Simulation summary

[r2SCAN on HSE06 geometries] ferroelectric orthorhombic HfO2, aluminum replacing hafnium (Al_Hf), charge 0, spin 1/2, about C1 symmetry, nucleus: Hf with 7 O at 2.01 to 2.36 Å, 2.36 Å from the atom with the most spin (remark: a lower, rearranged state exists; the electron may be partly the host's own; the isotropic part lacks core polarization): isotropic ¹⁷⁷Hf hyperfine coupling a = -9.51 MHz, axial ¹⁷⁷Hf hyperfine coupling b (A∥ = a + 2b) = 0.09 MHz